Sr2CuO2Cl2 [#139], double counting: following, kelvin: 600
functional: PBEsol+DMFT at 600 K, paramagnetic
max. long-lived local moment mz (DMFT, PM phase): 0.8 μ_B
largest instantaneous local magnetic moment along one axis from DMFT: 0.92 μ_B

CsK2Cd3Sb3 [P63/mcm]
functional: r2SCAN+rVV10
density ρ: 4.68 g/cm^3
energy relative to competing phases: 39 meV/atom
cohesion energy: 2.15 eV per atom